- BaMgFeH6 [F-43m]: SevenNet-0 (machine-learned potential) ΔE_f -0.3 eV atom⁻¹
- rock-salt RbBr [Fm-3m]: r²SCAN ΔE_f -2.1 eV atom⁻¹; vs expt.: formation enthalpy -95.9 kcal/mol, or -2.08 eV/atom (single crystal, 298 K)